Computed values

Formula  Symmetry  Theory  Electron band mass [m_e]
Be3Zn2O5  R3m, #160  vdW-DF2  0.58
Ga4TeS3H4  P1  GLLB-SC  0.36
Sr2HgO2Cl2  C2/m, #12  DFT (r2SCAN)  0.58
Ba2AgAs  R-3m, #166  vdW-DF3-opt1  0.28